{"compound": "surface reaction Mo(PF₃)₆* → Mo(PF₃)₅* + PF₃* over Si-terminated tetragonal MoSi₂(112) pre-covered by 3.6 I atoms per square nanometre", "system": "cell cross-section 1.65 nm^2", "method": "harmonic transition-state theory on rev-vdW-DF2", "remark": "this method missed its lab check on clean surfaces' barriers; the surface itself rearranges; only an estimate, as no saddle converged; may be too fast, as any rise to the separated fragments isn't counted", "log₁₀ of the forward rate constant kf (s⁻¹) at 200 °C": -21.1, "log₁₀ of the forward rate constant kf (s⁻¹) at 300 °C": -15.6, "log₁₀ of the forward rate constant kf (s⁻¹) at 400 °C": -11.8, "base-10 logarithm of the reaction probability per incident gas molecule at 300 °C, if not blocked by the layer": -28.2}